{"formula": "GeSi5C5Sn", "sg": "Pm, No. 6", "xc": "PET-MAD-S 1.6 (machine-learned potential)", "G_VRH [GPa]": 121.7, "Young's modulus (Voigt–Reuss–Hill average) [GPa]": 295.0}
{"formula": "ordered Sn0.2Si0.8C", "sg": "P3m1, No. 156", "case": "biaxially strained by +0.8% in the (0001) plane", "xc": "PET-OMAD-S (machine-learned potential)", "lowest optical phonon frequency at Γ (imaginary shown as negative) [cm-1]": 99.24}
{"formula": "silver indium tantalum oxide Ag2InTaO5", "sg": "P4mm, No. 99", "case": "15 GPa", "xc": "r2SCAN", "atomic volume [Å3/atom]": 12.8}
{"formula": "PbSnO2Se", "sg": "P4/mmm, No. 123", "xc": "PBEsol", "remark": "doubtful", "density of states N(E) averaged over approximately EF ± 0.2 eV [states/eV per atom]": 0.120}